{"formula": "Mg1 Se8 Zn7", "sg": "F-43m", "case": "Ir(Mg) center, chemically ordered alloy", "xc": "r²SCAN with HSE06 band edges", "remark": "spin-orbit coupling matters here, and is left out; less sure for a partly filled d or f shell; the host's gap may be too narrow", "(+2/+1) double donor level above the valence band [eV]": 0.40, "(+2/+1) double donor level below the conduction band [eV]": 2.10, "(+1/0) donor level above the valence band [eV]": 0.92, "(+1/0) donor level below the conduction band [eV]": 1.57, "(0/-1) acceptor level above the valence band [eV]": 2.32, "(0/-1) acceptor level below the conduction band [eV]": 0.18}
{"formula": "ferroelectric orthorhombic ZrO2", "case": "Cl(i) center", "xc": "DD-RSH-CAM", "remark": "a lower state may be missing; the guest may have taken a host atom's site; a charge may not be stable; the carriers may be the host's own; this method missed its lab check", "(-2/-3) triple acceptor level above the valence band [eV]": 5.75, "(-2/-3) triple acceptor level below the conduction band [eV]": 0.73}
{"formula": "MgZn3Se4", "sg": "P-43m", "case": "C on Zn's site, an ordered alloy", "xc": "r²SCAN with HSE06 band edges", "remark": "a charge may not be stable; the host's gap may be too narrow", "(-1/-2) double acceptor level above the valence band [eV]": 2.44, "(-1/-2) double acceptor level below the conduction band [eV]": 0.20, "(-2/-3) triple acceptor level above the valence band [eV]": 2.60, "(-2/-3) triple acceptor level below the conduction band [eV]": 0.04}
{"formula": "cristobalite-like GeSe2", "sg": "I-42d", "case": "Ru on Ge's site", "xc": "DD-RSH-CAM", "remark": "less sure for a partly filled d or f shell; a lower state may be missing", "(0/-1) acceptor level above the valence band [eV]": 1.54, "(0/-1) acceptor level below the conduction band [eV]": 1.31, "(-1/-3) transition level above the valence band [eV]": 2.39, "(-1/-3) transition level below the conduction band [eV]": 0.46}
{"formula": "alpha-quartz SiO2", "sg": "P3_221", "case": "Mg(Si)-Vac(O) pair, M_tot = 1 μ_B at q = +1, M_tot = 0 μ_B at q = 0", "xc": "DFT-r2SCAN", "remark": "this method missed its lab check", "(+1/0) donor level above the valence band [eV]": 0.73, "(+1/0) donor level below the conduction band [eV]": 5.88}
{"formula": "monoclinic HfO2", "case": "Vac(O)-H(i) pair, O site, CN = 4 (Hf), d_avg = 2.20 Å, M = 0 μB (q = -1), 1 μB (q = -2)", "xc": "DFT-r2SCAN", "remark": "this method missed its lab check", "(-1/-2) double acceptor level above the valence band [eV]": 4.58, "(-1/-2) double acceptor level below the conduction band [eV]": 0.01}
{"formula": "Cd1 Mg3 Te4", "sg": "P-43m", "case": "Gd(Mg) center, chemically ordered alloy", "xc": "DFT-HSE06", "remark": "the carriers may be the host's own; spin-orbit coupling matters here, and is left out; the host's gap may be too narrow; this method missed its lab check; 4f levels left out", "(+1/-1) transition level above the valence band [eV]": 2.54, "(+1/-1) transition level below the conduction band [eV]": 0.21}
{"formula": "h-BN", "sg": "P6_3/mmc", "case": "C(N) center, M_tot = 1 μ_B at q = 0, M_tot = 0 μ_B at q = -1", "xc": "DFT-r2SCAN", "remark": "this method missed its lab check", "(0/-1) acceptor level above the valence band [eV]": 1.92, "(0/-1) acceptor level below the conduction band [eV]": 2.86}
{"formula": "rhombohedral LaAlO3", "case": "Mg(Al)-N(O) pair, minimum-energy configuration at every charge state", "xc": "DFT-HSE06", "remark": "not checked against measurements", "(+3/+2) triple donor level above the valence band [eV]": 1.24}
{"formula": "YAl3N4", "sg": "Cm", "case": "Li on Y's site, an ordered alloy", "xc": "DFT-HSE06", "remark": "the host's gap may be too narrow; not converged with the cell's size", "(+1/0) donor level above the valence band [eV]": 1.15, "(+1/0) donor level below the conduction band [eV]": 2.58, "(0/-2) transition level above the valence band [eV]": 1.97, "(0/-2) transition level below the conduction band [eV]": 1.76}
{"formula": "zinc-blende SiGe", "case": "Ga(Si)-H(i) pair, ordered alloy, total magnetic moment 1 μB for q = -1 and 0 μB for q = -2, metastable configuration for q = -1", "xc": "DFT-HSE06", "remark": "one charge is never the lowest (negative U); the pair isn't bound at some charges; depends on the cell's size", "(-1/-2) double acceptor level above the valence band [eV]": 0.46, "(-1/-2) double acceptor level below the conduction band [eV]": 0.63}
{"formula": "O at an interstitial site in a-InGaZnO4", "case": "at a site where it rests at charge 0 as a peroxide ion, with O bonded to Ga at 1.87 Å, Zn at 2.24 Å, and O bonded to Zn at 2.02 Å, Zn at 2.17 Å, In at 2.31 Å", "xc": "DFT-HSE06", "remark": "a learned potential made the glass; not checked against measurements, and a related check on crystals missed; one site in one model; includes a lasting rearrangement of the glass", "(0/-2) transition level above the valence band [eV]": 1.65}
{"formula": "wurtzite AlN", "sg": "P6_3mc", "case": "Re(Al) center, total magnetization (μB): 1 for q = -1, 0 for q = -2, metastable minimum for q = -1", "xc": "DD-r²SCAN", "remark": "a lower electronic state was found", "(-1/-2) double acceptor level above the valence band [eV]": 5.22, "(-1/-2) double acceptor level below the conduction band [eV]": 1.43}
{"formula": "paraguanajuatite (Bi2Se3)", "case": "Na(i) center", "xc": "DD-RSH-CAM + a hydrogenic model with r²SCAN's band mass", "remark": "a lower state may be missing; spin-orbit coupling matters here, and is left out; this method missed its lab check", "(+1/0) donor level above the valence band [eV]": 0.75, "(+1/0) donor level below the conduction band [eV]": 0.00}
{"formula": "rhombohedral YOF", "sg": "R-3m", "case": "Pt on Y's site", "xc": "DD-RSH-CAM", "remark": "spin-orbit coupling matters here, and is left out; less sure for a partly filled d or f shell; the carriers may be the host's own; a charge may not be stable; the host's gap may be too wide", "(+3/+2) triple donor level above the valence band [eV]": 1.48, "(+3/+2) triple donor level below the conduction band [eV]": 7.05}
{"formula": "Si_Ge in free-standing puckered monolayer GeS", "xc": "rev-vdW-DF2", "remark": "such values missed their lab check", "(+1/0) donor level above the valence band [eV]": 0.08, "(+1/0) donor level below the conduction band [eV]": 1.58, "position of the +1/0 defect transition level relative to E_vac [eV]": -5.08}
{"formula": "wurtzite GaN", "sg": "P63mc", "case": "Ir on Ga's site, in its lowest form at each charge", "xc": "DFT-r2SCAN", "remark": "not checked against measurements", "(+1/0) donor level above the valence band [eV]": 1.50, "pressure coefficient of ε(+1/0) − E_V [meV/GPa]": 3, "shift per unit pressure of the (+1/0) trap depth measured from the conduction band edge, E_C − E_T [meV/GPa]": 32}
{"formula": "4H-SiC", "sg": "P6_3mc", "case": "P(Si)-Vac(C) pair, quasi-cubic (k) C and Si sites, total magnetic moment 1 μ_B for q = +2 and 0 μ_B for q = +1, metastable configuration for q = +1", "xc": "DD-r²SCAN", "(+2/+1) double donor level above the valence band [eV]": 1.16, "(+2/+1) double donor level below the conduction band [eV]": 2.34}
{"formula": "rutile (TiO2)", "case": "Re(Ti) center", "xc": "r²SCAN with HSE06 band edges", "remark": "spin-orbit coupling matters here, and is left out; less sure for a partly filled d or f shell; the host's gap is unsure", "(+3/+2) triple donor level above the valence band [eV]": 1.92, "(+3/+2) triple donor level below the conduction band [eV]": 1.46}
{"formula": "B-Nb2O5", "sg": "C2/c", "case": "W(i) center", "xc": "r²SCAN with HSE06 band edges", "remark": "a lower state may be missing; spin-orbit coupling matters here, and is left out; less sure for a partly filled d or f shell; an unsure finite-size correction; the host's gap is unsure; the guest may have taken a host atom's site", "(+6/+4) transition level above the valence band [eV]": 2.72, "(+6/+4) transition level below the conduction band [eV]": 1.34}
{"formula": "beta-Si3N4", "sg": "P63/m", "case": "Tc on Si's site, net spin 1 μB at charge -2 and 0 μB at charge -3, in a metastable form at charge -3", "xc": "DFT-HSE06", "remark": "one charge is never the lowest (negative U)", "(-2/-3) triple acceptor level above the valence band [eV]": 5.66, "(-2/-3) triple acceptor level below the conduction band [eV]": 0.11}
{"formula": "alpha-quartz GeO2", "sg": "P3121", "case": "interstitial Ni", "xc": "G0W0 from r²SCAN + r²SCAN relaxation energies", "remark": "a lower state may be missing; less sure for a partly filled d or f shell; the host's gap may be too narrow; a doubtful quasiparticle; not converged with the cell's size; not checked against measurements", "(+1/0) donor level above the valence band [eV]": 5.96}
{"formula": "Mg1 O2 Zn1", "sg": "Pmc2_1", "case": "Ba(Mg) center, chemically ordered alloy", "xc": "r²SCAN with HSE06 band edges + a polaron self-interaction correction", "remark": "the host's gap may be too narrow", "(+1/0) donor level above the valence band [eV]": 0.57, "(+1/0) donor level below the conduction band [eV]": 3.30}
{"formula": "zinc-blende CdTe", "sg": "F-43m", "case": "Ru on Cd's site, net spin 4 μB at charge 0 and 3 μB at charge -1", "xc": "DFT-HSE06", "(0/-1) acceptor level above the valence band [eV]": 1.13, "(0/-1) acceptor level below the conduction band [eV]": 0.38}
{"formula": "rhombohedral LiNbO3", "sg": "R3c", "case": "Ag(Nb) center", "xc": "r²SCAN with HSE06 band edges", "remark": "less sure for a partly filled d or f shell; the host's gap is unsure", "(-3/-4) transition level above the valence band [eV]": 3.14, "(-3/-4) transition level below the conduction band [eV]": 1.89}
{"formula": "Mg1 Se2 Zn1", "sg": "P-4m2", "case": "Ag(Zn) center, chemically ordered alloy", "xc": "DD-RSH-CAM", "remark": "less sure for a partly filled d or f shell; a lower state may be missing; this method missed its lab check", "(0/-1) acceptor level above the valence band [eV]": 0.98, "(0/-1) acceptor level below the conduction band [eV]": 2.77}
{"formula": "zircon (ZrSiO4)", "case": "Vac(Zr) center, total magnetization (μB): 0 for q = 0, 1 for q = -1, metastable minimum for q = -1", "xc": "DFT-r2SCAN", "remark": "the spin is unsure; one charge is never the lowest (negative U); this method missed its lab check", "(0/-1) acceptor level above the valence band [eV]": 1.33, "(0/-1) acceptor level below the conduction band [eV]": 3.90}
{"formula": "α-Al2O3", "sg": "R-3c", "case": "Mo(i) center, M_tot = 1 μ_B at q = -1, M_tot = 0 μ_B at q = -2", "xc": "DFT-r2SCAN", "remark": "one charge is never the lowest (negative U); this method missed its lab check", "(-1/-2) double acceptor level above the valence band [eV]": 5.98, "(-1/-2) double acceptor level below the conduction band [eV]": 1.17}
{"formula": "fluorite CaF2", "case": "H(i) center, M_tot = 1 μ_B at q = 0, M_tot = 0 μ_B at q = -1", "xc": "HISS", "remark": "one charge is never the lowest (negative U); this method missed its lab check", "(0/-1) acceptor level above the valence band [eV]": 6.62, "(0/-1) acceptor level below the conduction band [eV]": 3.98}
{"formula": "extra Mo atom at an interstitial site inside free-standing monolayer MoSi2N4", "xc": "DFT-HSE06", "remark": "the same atoms are lower as another defect; such values missed their lab check", "(+1/0) donor level above the valence band [eV]": 0.70, "(+1/0) donor level below the conduction band [eV]": 1.59, "position of the +1/0 defect transition level relative to E_vac [eV]": -5.10, "(0/-1) acceptor level above the valence band [eV]": 2.58, "(0/-1) acceptor level below the conduction band [eV]": -0.29, "position of the 0/-1 defect transition level relative to E_vac [eV]": -3.22}
{"formula": "Hf1 O4 Zr1", "sg": "Pc", "case": "Fe(Hf) center, total magnetization (μB): 4 for q = +2, 5 for q = +1, metastable minimum for q = +2", "xc": "HISS", "remark": "the same atoms are lower as another defect; may be a broken-symmetry spin state; the spin is unsure; the host itself traps this carrier about as well; this method missed its lab check", "(+2/+1) double donor level above the valence band [eV]": 0.87, "(+2/+1) double donor level below the conduction band [eV]": 5.62}
{"formula": "rhombohedral BaTiO3", "sg": "R3m", "case": "Ru(Ba) center", "xc": "DD-RSH-CAM", "remark": "less sure for a partly filled d or f shell", "(+4/+2) transition level above the valence band [eV]": 1.93, "(+4/+2) transition level below the conduction band [eV]": 3.26, "(+2/+1) double donor level above the valence band [eV]": 2.38, "(+2/+1) double donor level below the conduction band [eV]": 2.81, "(+1/0) donor level above the valence band [eV]": 3.20, "(+1/0) donor level below the conduction band [eV]": 1.99}